{"compound": "clean W(100) surface", "system": "one impact of a neutral 25 eV He atom, incident along the normal, on a line that passes 0.70 Å from W at the top and 1.64 Å from W 1.5 Å below the top, slab at 0 K", "method": "r2SCAN molecular dynamics", "remark": "one trajectory, not a mean", "greatest depth of the He (below the host's highest atom, negative above it) [Å]": -0.46, "closest approach of the projectile to any W atom [Å]": 1.09, "greatest recoil energy of any of the slab's W atoms [eV]": 0.85}